DFT results

- amorphous oxide of Ga and Zn in the atomic ratio 1:5, Zn atom (with a share of the trapped electrons; neighbours O at 1.95, 1.97 and 2.06 Å; nearest metal Zn at 2.52 Å; 4.14 Å from the defect) at interstitial H (charge -1; as a hydroxyl; nearest metals Zn at 2.3 Å, Zn at 2.4 Å, Zn at 2.6 Å, Ga at 2.6 Å and Zn at 2.6 Å): HSE06 ΔSCF on r²SCAN geometries (remark: not checked against measurements; a learned potential made the glass; metals trap two of the electrons, and in HSE06 such forms are almost never as stable as charge +1; includes a lasting rearrangement of the glass; without the cell's charged background, about 0.2 eV higher per unit of positive charge) ΔBE(Zn 2p) relative to the Zn mean in the defect-free film 0.11 eV
- β-gallium oxide (space group C2/m), Cl–Zn defect pair ($\mathrm{Cl_{O}}$–$\mathrm{Zn_{Ga}}$), charge 0, on the O site with 3 Ga at 1.84 to 1.94 Å and the Ga site with 4 O at 1.84 to 1.87 Å, atom: Zn with 3 O at 1.86 to 1.89 Å and 1 Cl at 2.35 Å, part of the defect: r²SCAN ΔSCF (remark: such values missed their lab check, which had only other elements) Zn 2p core-level binding energy shift relative to substitutional Zn on the Ga site in charge state -1 0.99 eV, initial-state Zn 2p binding-energy shift with respect to the Zn_Ga defect with charge -1 1.49 eV, core-hole screening contribution to the Zn 2p binding-energy shift with respect to substitutional Zn_Ga with charge -1 -0.50 eV
- zinc-blende ZnS, Cl–vacancy defect pair ($\mathrm{Cl_{S}}$–$\mathrm{V_{S}}$), charge +1, atom: Zn with 2 S at 2.47 Å, 1 Cl at 2.85 Å and 2 Zn at 2.85 Å, 1.5 Å from the defect: r²SCAN ΔSCF (remark: such values missed their lab check, which had only other elements) change in zinc 2p binding energy from its perfect-crystal value 0.67 eV, Zn 2p BE shift due to initial-state effects, relative to the perfect lattice 0.73 eV, core-hole screening component of the zinc 2p XPS chemical shift vs. the defect-free crystal -0.06 eV
- amorphous 1:3:6 indium-gallium-zinc oxide, Zn atom (neighbours O at 1.86, 1.95, 1.96 and 2.25 Å; nearest metal Ga at 2.75 Å), defect-free, quenched sample 8: r²SCAN ΔSCF (remark: not checked against measurements; a learned potential made the glass) ΔBE(Zn 2p) relative to the Zn mean in the defect-free film -0.23 eV
- non-crystalline SiO$_{2}$ layer over a non-crystalline InGaZnO$_{4}$ underlayer, Zn atom (bonded to 3 O at 2.00 to 2.07 Å and 1 S at 2.56 Å; bonded to the added S; 2.7 Å into the amorphous InGaZnO4 from the interface) at an O vacancy with added S (charge 0; 1.5 Å into the amorphous InGaZnO4 from the interface) in a stack: r²SCAN ΔSCF on HSE06 geometries (remark: atoms' shifts narrowly missed their lab check; one small model of the interface) E$_{B}$ − ⟨E$_{B}$⟩ for Zn 2p (average taken inside the amorphous InGaZnO$_{4}$ without the defect) 0.40 eV
- amorphous 1:1:2 indium-gallium-zinc oxide, Zn atom (with a share of the trapped electrons; neighbours O at 2.03 and 2.06 Å; H at 1.72 Å; nearest metal Zn at 2.42 Å; 1.52 Å from the defect) at an O vacancy with one H 2.4 Å away (charge -1; as H on metal; the missing O was bonded to 1 In, 1 Ga and 2 Zn; the metals nearest to the vacant site are Zn at 1.5 Å, Zn at 1.6 Å, In at 2.0 Å, Ga at 3.0 Å and Ga at 3.6 Å): r²SCAN ΔSCF (remark: not checked against measurements; a learned potential made the glass; it may ionize in a larger cell; metals trap two of the electrons, and in HSE06 such forms are almost never as stable as charge +1; includes a lasting rearrangement of the glass; without the cell's charged background, about 0.2 eV higher per unit of positive charge) ΔBE(Zn 2p) relative to the Zn mean in the defect-free film 0.01 eV
- amorphous oxide of In and Zn in the atomic ratio 1:3, Zn atom (neighbours O at 1.83, 1.85 and 1.88 Å; nearest metal Zn at 2.79 Å; 2.27 Å from the defect) at an O vacancy (charge +2; the missing O was bonded to 2 In and 2 Zn; nearest metals Zn at 2.3 Å, Zn at 2.4 Å, In at 2.5 Å, In at 2.6 Å and Zn at 2.9 Å): HSE06 ΔSCF on r²SCAN geometries (remark: not checked against measurements; a learned potential made the glass; without the cell's charged background, about 0.2 eV higher per unit of positive charge) ΔBE(Zn 2p) relative to the Zn mean in the defect-free film 0.86 eV
- amorphous In-Zn oxide (In:Zn = 2:1), Zn atom (neighbours O at 1.94, 1.95 and 1.99 Å; H at 1.80 Å; nearest metal Zn at 2.92 Å; 1.8 Å from the defect) at an O vacancy holding one H (charge -1; as H on metal; the missing O was bonded to 2 In and 2 Zn; nearest metals Zn at 1.8 Å, In at 1.8 Å, Zn at 2.3 Å, In at 2.3 Å and Zn at 3.3 Å): LAK ΔSCF on r²SCAN geometries (remark: not checked against measurements; a learned potential made the glass; the structure isn't a minimum in HSE06; it may ionize in a larger cell; metals trap two of the electrons, and in HSE06 such forms are almost never as stable as charge +1; without the cell's charged background, about 0.2 eV higher per unit of positive charge) ΔBE(Zn 2p) relative to the Zn mean in the defect-free film 0.09 eV